DFT results

r2SCAN molecular dynamics run on adsorbate-free W(100), one impact of a neutral 8 eV He atom, incidence along the surface normal, impact parameter 0.93 Å with respect to first-layer W and 1.44 Å with respect to W at 1.5 Å depth, surface temperature 0 K, depth counted downward from the top host atom (remark: one trajectory, not a mean) finished: slab KE at t = 19.6 fs = 0.23 eV, slab KE at t = 23.6 fs = 0.26 eV, slab KE at t = 32 fs = 0.34 eV, slab KE at t = 39.1 fs = 0.30 eV, slab KE at t = 42.5 fs = 0.27 eV, slab KE at t = 49.4 fs = 0.22 eV
r2SCAN+rVV10 run on ZrO2 (polar orthorhombic, No. 29) doped with Sc and V on 6.25% and 6.25% of the cation sites respectively, fully relaxed Zr28Sc2V2O64 supercell, one special quasi-random structure finished: theoretical density = 5.777 g/cm^3, effective frequency of the polar phonons = 269 1/cm
ωB97M-V/SMD//B3LYP-D4 with 12 explicit outer waters run on Zn(H2NSO3)(H2O)5⁺ (aq), octahedral, singlet, ligand bound by 1 amide N; ligand, in any protonation state: sulfamate (remark: a structure keeps a stray imaginary mode) finished: total IAO charge on the outer water molecules = 0.44 e
rev-vdW-DF2//r2SCAN+rVV10 run on SiHCl3/m-ZrO2(-111) (clean surface), intact molecule, surface coverage 0.75 nm^-2 (remark: not checked against measurements; at best metastable, as a reacted form is lower in r2SCAN+rVV10) finished: adsorption energy (negative if bound) = -1.22 eV
ωB97X-D3(BJ) run on gaseous Zn(dmae)2⁺, doublet, rearranged, cation of: bis(2-dimethylaminoethoxo)zinc finished: zero-point energy correction = 7.900 eV
r2SCAN-D4//ωB97X-D3(BJ) run on the gas-phase dissociative electron attachment e⁻ + MeSO3H → CH3SO3 + H⁻, parent molecule: methanesulfonic acid (remark: not checked against measurements) finished: reaction threshold energy from thermochemistry at 0 K = 3.51 eV
detailed balance with unit sticking on RPBE//rev-vdW-DF2 run on SiO surface species on a NiSi2(111) slab with silicon termination (remark: the same calculation in rev-vdW-DF2 missed its lab check on binding energies) finished: log₁₀ of the desorption rate coefficient in s⁻¹ at 200 °C = -5.2, log₁₀ of the desorption rate coefficient in s⁻¹ at 300 °C = -1.4, log₁₀ of the desorption rate coefficient in s⁻¹ at 400 °C = 1.2
scalar-relativistic ωB97M-V run on an isolated pair of neutral Ni and Y atoms, lowest electronic state found, head-on collision, by centre-of-mass energy (remark: not checked against measurements) finished: apsis of the collision at 1 eV = 1.696 angstrom, apsis of the collision at 3 eV = 1.602 angstrom, apsis of the collision at 10 eV = 1.436 angstrom, apsis of the collision at 30 eV = 1.243 angstrom, apsis of the collision at 100 eV = 1.007 angstrom, apsis of the collision at 300 eV = 0.800 angstrom
r2SCAN+rVV10//rev-vdW-DF2 run on reaction MoCl4(g) + N2H4(g) → Mo(s) + N2(g) + 4 HCl(g) (remark: this method missed its lab check, putting depositions too far uphill) finished: electronic energy of reaction = 0.77 eV, ΔG at 200 °C with each gas at 1 bar = -1.47 eV, ΔG at 300 °C with each gas at 1 bar = -1.84 eV, ΔG at 400 °C with each gas at 1 bar = -2.22 eV
r2SCAN ΔSCF run on low-density amorphous InGaZnO4 (5.24 g/cm³), Ga atom (neighbours O at 1.83, 1.89 and 1.90 Å; H at 1.61 Å; nearest metal Zn at 3.01 Å; 1.61 Å from the defect) at an O vacancy holding two H (charge 0; as two H on metals; the missing O was bonded to 1 In, 1 Ga and 1 Zn; nearest metals Ga at 1.7 Å, Zn at 1.8 Å, In at 2.7 Å, Zn at 2.8 Å and In at 3.5 Å) (remark: not checked against measurements; a learned potential made the glass) finished: ΔBE(Ga 2p) relative to the Ga mean in the defect-free film = 0.01 eV
r2SCAN + Boltzmann transport with a constant mean free path run on hexagonal LiAuSn (space group P6_3/mmc), crystal structure from r2SCAN (remark: this method missed its lab check) finished: ordinary RH at 295 K (H ∥ a, low-field limit, negative if electron-like) = 0.837 ×10⁻¹⁰ m³/C, initial slope dρ_H/dB of the ordinary Hall resistivity at 295 K for B ∥ c (negative if electron-like) = 4.46 ×10⁻¹⁰ m³/C, directionally averaged low-field Hall coefficient R0 at T = 295 K = 2.04 ×10⁻¹⁰ m³/C
harmonic transition-state theory on rev-vdW-DF2 run on ZnCl2(a) → ZnCl(a) + Cl(a) on the Rh(111) facet (remark: this method missed its lab check on barriers) finished: log10 kf(200 °C) in s⁻¹ = 11.1, log10 kf(300 °C) in s⁻¹ = 11.3, log10 kf(400 °C) in s⁻¹ = 11.5, log10 of the reverse rate constant in s⁻¹ at 300 °C, per site at unit coverages = 8.2, log10 of the reaction probability per incident gas molecule at 300 °C = 0.0
r²SCAN run on tetragonal CuAl2 (space group I4/mcm), gallium diffusing by the vacancy mechanism, Al-site substitutional–vacancy pair, vacancy also on the Al site (remark: this method missed its lab check; an upper bound) finished: activation energy of diffusion at a fixed vacancy concentration = 0.57 eV
r2SCAN+rVV10//rev-vdW-DF2 run on CO2* → CO* + O* on Si-terminated tetragonal MoSi2(112) with 7.3 O/nm² preadsorbed, slab cell with a surface area of 1.24 nm² (remark: the same calculation in rev-vdW-DF2 missed its lab check on clean surfaces' barriers; the layer has a lower arrangement that the search missed; the surface itself rearranges; counts from the reactant's rearranged layer; the top may be too high, as its layer is in a higher form than the reactant's; may include a further rebuilding of the surface; only an estimate, as no saddle converged) finished: transition-state destabilisation relative to the clean surface, both energies referenced to the gas (positive = less stable) = -0.69 eV
r2SCAN with HSE06 band edges run on cubic Sc2O3 (space group Ia-3), chlorine interstitial (Cl_i), growth conditions chosen to minimise the dopant's formation energy, Cl chemical potential -1.2 eV referenced to the element (remark: a lower state may be missing; an unsure finite-size correction; not checked against measurements) finished: defect formation energy at the valence band maximum (q = +3) = 1.89 eV
HSE06 on r2SCAN+rVV10 geometries run on free-standing Hf0.5Zr0.5O2 slab (parent phase: polar orthorhombic Pca21, orientation: (101), cation layers: 8), polar axis c, Hf and Zr in alternate planes, at +3% biaxial strain, with 1 × (OH⁻ added on the positive face and H⁺ added on the negative face) per 39 Å² cell (remark: not checked against measurements; includes the effect of the field from its faces' net charge) finished: excess energy per surface area (mean of both faces, relative to the equally strained crystal and free H2O at 0 K) = 1.137 J/m², energy relative to the bulk monoclinic (P21/c) phase without strain and free H2O at 0 K = 473.9 meV per cation, E_ads per charge pair put on the faces of the bare film by taking up H2O (negative if favourable) = -2.180 eV
HSE06 (partly with r2SCAN force constants) + T-matrix and Boltzmann transport run on w-AlN, substitutional gold on the aluminum site (AuAl), q = -2, defect density 1×10²⁰ cm⁻³, RTA at 300 K, without phonon-carrier scattering (remark: the same calculation in r2SCAN missed its lab check on dopants that give free carriers; the defect's scattering is probably a little low; may not be converged in the phonon mesh; from a small supercell, whose images affect the defect strongly) finished: upper cutoff frequency for 50% of the cumulative phonon thermal conductivity = 5.4 THz, Λph at 50% cumulative κph = 93 nm
r2SCAN-D4//ωB97X-D3(BJ) run on gaseous SiMe2Br, name: bromodimethylsilicon (remark: not checked against measurements) finished: vertical IP = 7.83 eV, first adiabatic ionization energy = 6.77 eV, vertical EA = 0.68 eV, electron affinity (adiabatic) = 1.44 eV, vertical detachment energy (VDE) of the anion = 2.10 eV
ωB97M-V without VV10//ωB97X-D3(BJ) run on gaseous InH2(NiPr2), name: (diisopropylamido)dihydridoindium finished: μ = 0.57 D
r²SCAN run on a-InGaZnO (In:Ga:Zn = 5:1:6), O atom (neighbours Zn at 1.96 Å (which has 4 O), Zn at 1.99 Å (5 O), Zn at 2.07 Å (4 O), In at 2.18 Å (5 O)), pristine, quenched model 4 (remark: not checked against measurements; a learned potential made the glass) finished: initial-state O 1s core-level binding energy shift relative to the O average in the defect-free film = -0.02 eV
PBEsol ΔSCF on r2SCAN+rVV10 geometries run on bare Pt(111) slab, surface Pt atom (bonded to 9 Pt, and to Si of the adsorbate; 0.2 Å above the adsorbate-free surface's top heavy atom) beside the adsorbed product of the step SiMe3(NMe2) → SiMe3* + NMe2*, adsorption density 0.94 nm⁻² (remark: its lab check passed, but had no case like this; the program warned about the relaxation's electronic state; the product may have lower forms) finished: EB(Pt 4f7/2) (EF = 0, calibrated to one experimental line) = 71.33 eV, Pt 4f7/2 binding energy shift relative to the substrate peak = 0.27 eV
ωB97M-V//ωB97X-D3(BJ) run on AlH(SH) + H channel of gas-phase AlH2(SH) dissociation (remark: not checked against measurements) finished: BDE(0 K) = 3.61 eV
ωB97X-D3(BJ) run on gaseous TaH((CH3)3CNH)(N(CH3)2)3 finished: dipole moment μ = 1.85 D
ωB97M-V//ωB97X-D3(BJ) run on gas-phase dissociation Si(OH)(OMe)3 → Si(OMe)3 + OH (remark: not checked against measurements) finished: BDE(0 K) = 5.94 eV
DD-PBE0 on r2SCAN+rVV10 geometries run on rutile TiO2, (110) film strained 50% of the way to the lattice of RuO2, space group Cmm2 (remark: not checked against measurements) finished: calculated VBM–CBM gap = 3.02 eV
HSE06-D3(BJ)//r2SCAN+rVV10 run on hydroxylated α-cristobalite SiO2(101) (4.9 OH/nm², single silanols), etch step (*O)3SnF + HCl(g) → (*O)2SnClF···*OH (HCl adding across the Sn-O back bond; Sn in place of the reacting Si atom), A_cell = 1.63 nm² finished: calculated electronic band gap of the thin slab prior to the step, with surface states included = 6.20 eV, highest occupied level of the slab relative to the vacuum level before reaction = -9.18 eV, vacuum-referenced lowest unoccupied eigenvalue of the slab prior to the step = -2.97 eV, calculated transition-state bandgap of the thin slab with surface states = 5.74 eV, calculated energy gap Eg of the thin slab with its surface states after reaction, before product desorption = 5.82 eV
ωB97M-V//ωB97X-D3(BJ) run on gas-phase dissociative electron attachment e⁻ + ReO3Me → ReO3⁻ + CH3 (remark: not checked against measurements) finished: reaction threshold energy from thermochemistry at 0 K = -0.17 eV
r2SCAN-D4/SMD//B3LYP-D4 with 12 explicit outer waters run on [Cu(H2O)6]²⁺ + NO2⁻ = [Cu(NO2)(H2O)5]⁺ + H2O (aqueous), ligand, in any protonation state: nitrite (remark: the same calculation in ωB97M-V/SMD missed its lab check; the method's mean absolute error on like measurements is 1.9 log units) finished: log10 of the complex formation constant at 25 °C = 7.3
binary-encounter-Bethe (BEB) theory on Hartree-Fock orbitals with an ωB97M-V threshold run on gaseous Al(iBu), name: isobutylaluminium (remark: not checked against measurements) finished: total electron impact ionisation cross-section at 50 eV = 14.3 Å², total electron impact ionisation cross-section at 70 eV = 14.7 Å², total electron impact ionisation cross-section at 100 eV = 13.9 Å², total electron impact ionisation cross-section at 200 eV = 10.6 Å², total electron impact ionisation cross-section at 500 eV = 6.02 Å², total electron impact ionisation cross-section at 1000 eV = 3.60 Å²
CCSD(T)//ωB97X-D3(BJ) run on gas-phase ion-pair formation e⁻ + ZnEt(NH2) → Zn(NH2)⁻ + C2H5⁺ + e⁻ (remark: not checked against measurements) finished: reaction threshold energy from thermochemistry at 0 K = 9.98 eV
ωB97M-V//r2SCAN+rVV10 run on HfF4(100) with one added HfF4 unit, reaction Hf* + F* + SiCl4(g) → HfCl* + SiFCl3(g) at the added Hf atom (originally bonded to 6 F), 1.52 nm² slab cell (remark: not checked against measurements) finished: ΔE_rxn for the ligand-uptake step = -0.28 eV
r2SCAN on a learned potential's geometries run on one chlorine atom introduced into the amorphous Ta2N structure, averaged over structural models (remark: a learned potential made the glass; too high, as those sites weren't relaxed in DFT) finished: median energy of its other sites above the most stable = 3.82 eV